First-principles data

vdW-DF2 run on ordered TiSnS0.5Se3.5 (P3m1) (remark: doubtful: it includes the strain energy of another functional's geometry) finished: E_form = -0.42 eV/atom